Simulation summary

According to r²SCAN+rVV10, LiO<sub>4</sub>RbSc<sub>2</sub> [P6<sub>3</sub>/mmc] has a density of 4.20 g/cm³, an energy above competing phases of 36 meV/atom and a cohesive energy of 5.90 eV/atom. According to r²SCAN+rVV10, NaNb6Ge6Sb6 [I4/mmm] has a density of 7.69 g/cm³, an energy above competing phases of 43 meV/atom, a cohesive energy of 4.74 eV/atom and a states at Fermi level of 0.38 per eV per atom. At the DFT (r2SCAN) level, In<sub>2</sub>N<sub>3</sub>Sc<sub>2</sub>Zr<sub>2</sub> [P-3m1] shows a density of 6.48 g/cm³, an energy above competing phases of 121 meV/atom, a cohesive energy of 5.72 eV/atom and a states at Fermi level of 0.52 per eV per atom. At the DFT (r2SCAN) level, enargite-type Cu<sub>3</sub>PS<sub>4</sub> shows a density of 4.24 g/cm³, an energy above competing phases of -64 meV/atom and a cohesive energy of 3.73 eV/atom. According to DFT-PBEsol, Zr4Ni7Si8 [P-42m] has a density of 6.33 g/cm³, an energy above competing phases of 33 meV/atom and a states at Fermi level of 0.53 per eV per atom. According to DFT (r2SCAN), SrTe<sub>4</sub>Zn<sub>3</sub> [I-42m] has a density of 4.93 g/cm³, an energy above competing phases of 174 meV/atom and a cohesive energy of 2.67 eV/atom. At the DFT (r2SCAN) level, GaHf<sub>2</sub>O<sub>8</sub>Ta [Imm2] shows a density of 8.68 g/cm³, an energy above competing phases of 57 meV/atom and a cohesive energy of 7.04 eV/atom. At the DFT (r2SCAN) level, NaNdO<sub>12</sub>Pb<sub>2</sub>Ti<sub>4</sub> [Pm] shows a density of 6.69 g/cm³ and an energy above competing phases of 16 meV/atom.